{"formula": "Mo6B2Ge", "sg": "P312", "xc": "PET-MAD-S 1.6 (machine-learned potential)", "energy of formation [eV per atom]": 0.2}
{"formula": "BSi", "sg": "R3m, rhombohedral", "xc": "HSE06", "volume [Å³ per atom]": 10}
{"formula": "Mg2Sc2Ni", "sg": "Fmmm", "xc": "r²SCAN", "density [g/cm³]": 3.249, "mean distance to the nearest neighbour [Å]": 2.884, "mean distance from Ni to its 8 nearest neighbours [Å]": 2.712}
{"formula": "Rh2Ru", "sg": "Immm, orthorhombic", "case": "in the Rh2Ni lattice", "xc": "r²SCAN", "density of states within about 0.2 eV of the Fermi level [states/eV per atom]": 0.841, "mean Fermi velocity [10⁵ m/s]": 5.421}
{"formula": "Au3Pt2", "sg": "R-3m, rhombohedral", "case": "+2% (0001) biaxial strain", "xc": "OFR2", "volume [Å³ per atom]": 16}
{"formula": "ZrTe2", "sg": "P21/m", "xc": "HSE06", "calculated band gap [eV]": 0.5}
{"formula": "CGaW2", "sg": "Cm, monoclinic", "xc": "r²SCAN", "density of states within about 0.4 eV of the Fermi level [states/eV per atom]": 0.544}
{"formula": "BInN4Sc2", "sg": "Pm, monoclinic", "xc": "r²SCAN", "remark": "without LO-TO splitting", "top optical phonon [cm⁻¹]": 1124}